First-principles data

DFT (PBEsol) predicts that a substitutional Zn impurity at the As site in AsNiPt5 [Pmmm] (1 out of 4) has a substitutional energy of 0.3 eV.

r2SCAN+SOC gives a substitutional Sc impurity at the Hf site (site 2 of 2) in ordered HfAs0.5P0.5 [R3m] (1 out of 26) (remark: doubtful: it includes the strain energy of another functional's geometry) a substitutional energy of -0.4 eV.

r2SCAN+rVV10 predicts that a substitutional Pb impurity at the Al site (site 6 of 6) in Al6AsPSb4 [P1] (1 out of 24) (remark: doubtful) has a substitutional energy of 1.7 eV.

optB88-vdW predicts that Ge substituting for Sb in Zr5Ga2Sb [Fmmm] (1 in 4) (remark: doubtful: it includes the strain energy of another functional's geometry) has a substitutional energy of 0.2 eV.

DFT (r2SCAN) gives Al substituting for Zn in MgAgZn2 [I4/mmm] (1 in 16) a substitutional energy of 0.2 eV.

r2SCAN+rVV10 predicts that a substitutional Ge impurity at the Pb site in F10HPPb2 [P-1] (1 out of 4) has a substitutional energy of 1.5 eV.

DFT (r2SCAN) predicts that a substitutional Mg impurity at the Al site (site 1 of 2) in Al2Ga3N4P [Cm] (1 out of 6) has a substitutional energy of 1.0 eV.

SevenNet-0 (machine-learned potential) gives Mo substituting for Nb (next to 6 Nb and 2 Ti) in TiNb8 [I4/mmm] (1 in 24) a substitutional energy of -0.6 eV.

DFT (r2SCAN) gives a substitutional Sb impurity at the Te site in AsTeY [Pnma] (1 out of 8) (remark: doubtful) a substitutional energy of 1.6 eV.

vdW-DF3-opt1 gives a substitutional Bi impurity at the Ge site in Ge6Ru7Sc4 [Im-3m] (1 out of 12) (remark: doubtful: it includes the strain energy of another functional's geometry) a substitutional energy of 1.4 eV.

DFT (r2SCAN) gives a substitutional As impurity at the Li site in ferroelectric LiO3Ta [R3c] (1 out of 8) a substitutional energy of 6.6 eV.

r2SCAN+D3(BJ) gives a substitutional Ta impurity at the Zr site in GeSSe3Zr [Cmc21] (1 out of 6) a substitutional energy of 2.5 eV.

PET-OMat-S (machine-learned potential) predicts that a substitutional Ag impurity at the Cu site (8-fold site) in Cu3Ga2Y [Cmmm] (1 out of 18) has a substitutional energy of 0.4 eV.

WC predicts that a substitutional Pb impurity at the Si site in cubic BaSi2 (1 out of 32) (remark: doubtful: it includes the strain energy of another functional's geometry) has a substitutional energy of 0.7 eV.

hybrid DFT (HSE06) gives a substitutional Cu impurity at the Pt site in AlGaPt2Sr [I-4m2] (1 out of 10) a substitutional energy of 1.9 eV.

DFT (PBEsol) gives a substitutional In impurity at the Ge site in Ba2GeP2 [P21/c] (1 out of 8) a substitutional energy of 0.8 eV.